formula & case & functional & remark & desorption energy of the gas-phase product [eV] \\
\hline
pristine β-Ga2O3(010) & etch step *OH + *OH → *O + H2O(g) (H2O forming from OH and a neighbouring OH; once the site has reacted with 2 HF), simulation box with 1.37 nm² in-plane area & HSE06-D3(BJ)//r2SCAN+rVV10 & not checked against measurements; a better way to the gas may need less; the product is barely a minimum; the surface is metastable, as it has a lower form & 1.03 \\